Computed values

formula & system & functional & remark & final-state energy relative to the isolated neutral passivated site and gas-phase H$_{2}$ [eV] \\
\hline
a Si dangling bond (backed by two Si and one O) near the interface of HfO2 on Si(001) & 0.6 Å into the Si from interface 2, the lower (001) face of Si against HfO2, total charge 0, reaction: Si-H + H′2 → Si-H′ + HH′ & r²SCAN+rVV10 & one path at one site in one model; the products have a lower arrangement; the same calculation in HSE06 missed its lab check & 0.72 \\